Calculated properties

When WZrSe4 (space group Cmm2) is calculated with rSCAN, the calculated band gap E_g is 0.00 eV.

We ran GFN1-xTB (tight binding) on ordered MoS0.25Se1.5Te0.25 (space group Cm) (remark: doubtful: it relaxed to a cell whose proportions differ from the given one's by over 8%) and found that its calculated band gap E_g is 0.95 eV.

We ran AM05 on Ba2CuNi3P8 (space group P-4m2) (-1.2% strain applied along the [110] axis) and found that its calculated band gap E_g is 0.00 eV.

We ran DFT-LDA on Pt3SSe5 (space group P31m) (+1.5% uniaxial strain along [11-20]) (remark: doubtful: it relaxed to a cell whose proportions differ from the given one's by over 8%) and found that its calculated band gap E_g is 0.00 eV.

When BaSn2O3 (space group C2/c) (at 2 GPa) is calculated with DFT-LDA, the calculated band gap E_g is 1.10 eV.

We ran GGA-PBEsol on Be2Cd3Se2Te3 (space group R3m) and found that its calculated band gap E_g is 0.59 eV.

We ran HSE on TiHf2VO8 (space group C222) (on the lattice of TiHf2NbO8) (remark: doubtful) and found that its calculated band gap E_g is 1.85 eV.

When C6H16O4P2 (space group P-1) (at 4 GPa) is calculated with HSE06+D3, the calculated band gap E_g is 4.46 eV.

When Hf2GaN (space group P63/mmc) is calculated with LDA (VWN), the calculated band gap E_g is 0.00 eV.

We ran HSE on Sr6Ga2O (space group Fm-3m) and found that its calculated band gap E_g is 0.00 eV.

We ran HSE12s on Ta6V2Au (space group Immm) and found that its calculated band gap E_g is 0.00 eV.

We ran B1WC on β-tridymite SiO2 (strained +2.25% in shear between [11-20] and [0001]) and found that its calculated band gap E_g is 7.20 eV. In experiments on unstrained SiO2 (phase not stated), the band gap is 9.0 eV (300 K).